Task: estimate the AM05 result for Pd2AuAl in P4/mmm.
Answer: bulk modulus 169 GPa

Q: What does GGA-PBEsol give for TiNbSb in I4mm, no. 107?
A: The bulk modulus is 150 GPa.

Task: estimate the MACE-MPA-0 (machine-learned potential) result for Y2MnNi4P3 in P-4m2.
Answer: bulk modulus 143 GPa

Q: What does HSE give for L12 Ni3Fe in Pm-3m, no. 221?
A: The bulk modulus is 181 GPa.

Task: estimate the PET-MAD-S 1.6 (machine-learned potential) result for RbMgLiTe2 in I-4m2, no. 119.
Answer: bulk modulus 19 GPa

Q: What does GGA-PBEsol give for Pt8GaGe2 in Immm, no. 71?
A: The bulk modulus is 221 GPa.

Task: estimate the GGA-PBEsol result for Ba2TaSnO6 in P4/mmm, no. 123.
Answer: bulk modulus 131 GPa

Task: estimate the optB88-vdW result for RbKZnTe in F-43m, no. 216.
Answer: bulk modulus 15 GPa

Q: What does GGA-PBEsol give for Fe5BSi2 in I4/mcm, no. 140?
A: The bulk modulus is 213 GPa.

Task: estimate the MACE-MPA-0+D3(BJ) (machine-learned potential) result for Cs3Cu2I in P4/mmm.
Answer: bulk modulus 11 GPa

Q: What does PET-OMAD-S (machine-learned potential) give for CdCu3S3Se in Pmm2, no. 25?
A: The bulk modulus is 80 GPa.

Q: What does MACE-MPA-0 (machine-learned potential) give for AlRuNi2C in P4/mmm?
A: The bulk modulus is 187 GPa.

Task: estimate the r²SCAN+D3(BJ) result for BiSb5Te9 in P3m1, no. 156 (in the InSb5Te9 lattice).
Answer: bulk modulus 36 GPa

Task: estimate the r²SCAN+rVV10 result for PtSe in R-3m.
Answer: bulk modulus 71 GPa

Task: estimate the GGA-PBEsol result for SrAg3 in P63/mmc, no. 194.
Answer: bulk modulus 44 GPa

Task: estimate the r²SCAN result for Ir2NiSn in P4/mmm, no. 123.
Answer: bulk modulus 249 GPa

Q: What does SevenNet-0 (machine-learned potential) give for Fe6GaIn in P4/mmm, no. 123?
A: The bulk modulus is 175 GPa.

Task: estimate the HSE result for Al5As4Sb in I-4, no. 82.
Answer: bulk modulus 72 GPa

Q: What does PET-MAD-S 1.6+D3(BJ) (machine-learned potential) give for KInI3 in R3, no. 146?
A: The bulk modulus is 15 GPa.

Task: estimate the HSE result for La2Rh3Al in R-3m, no. 166.
Answer: bulk modulus 115 GPa

Q: What does GGA-PBEsol give for HfCr3Al2C2 in P3m1?
A: The bulk modulus is 179 GPa.

Task: estimate the r²SCAN result for Sr4Bi2S in I4/mmm, no. 139.
Answer: bulk modulus 34 GPa

Task: estimate the PET-OMAD-S+D3(BJ) (machine-learned potential) result for SbGaS3 in R3m, no. 160.
Answer: bulk modulus 57 GPa

Q: What does r²SCAN give for HgMg3S3Te in R3m?
A: The bulk modulus is 52 GPa.

Task: estimate the r²SCAN result for Mn7CuO8 in P4/mmm, no. 123 (in the Mg7CuO8 lattice).
Answer: bulk modulus 230 GPa

Task: estimate the rev-vdW-DF2 result for HfSHCl in R3m, no. 160.
Answer: bulk modulus 52 GPa

Task: estimate the GGA-PBEsol result for MgTe in I4/m, no. 87.
Answer: bulk modulus 32 GPa

Task: estimate the PET-MAD-S 1.6 (machine-learned potential) result for Ga7Bi3As2Sb2 in R3m, no. 160.
Answer: bulk modulus 49 GPa

Task: estimate the vdW-DF-cx result for BiInCl6 in R-3.
Answer: bulk modulus 28 GPa

Task: estimate the BEEF-vdW result for KYZnCl6 in P312, no. 149.
Answer: bulk modulus 20 GPa

Q: What does MACE-MPA-0 (machine-learned potential) give for HfZnGa2 in P4/mmm, no. 123?
A: The bulk modulus is 129 GPa.

Q: What does r²SCAN give for TaCo5Zn4 in P4/mmm (on the lattice of TaPd5Zn4)?
A: The bulk modulus is 65 GPa.